Simulation summary

In₃AlN₃P [P3m1], (112̄0) face, thickness t = 7.1 Å by vdW-DF2 -> E_vac − E_VBM 5.14 eV
Mo2SeTe3 [Cm], sheet, 2 layers by rSCAN (remark: doubtful) -> E_vac − E_VBM 5.35 eV
BaNbRhO6 [P312], (11-20) surface, 5.3 Å film by HSE -> E_vac − E_VBM 7.14 eV
okayamalite (Ca₂B₂SiO₇), (100) face, thickness t = 3.5 Å by r²SCAN -> E_vac − E_VBM 6.20 eV
Sr₃Bi₂ [P3̄m1], (112̄0) face, thickness t = 8.4 Å by HSEsol -> E_vac − E_VBM 3.60 eV
NaCuBrI [P3m1], (11-20) surface, 8.7 Å film by HISS -> E_vac − E_VBM 6.14 eV
In2Ga2PSb3 [P3m1], (11-20) surface, 4.3 Å film by HSE -> E_vac − E_VBM 5.59 eV
ScOI, two-dimensional crystal by r2SCAN+SOC -> E_vac − E_VBM 5.88 eV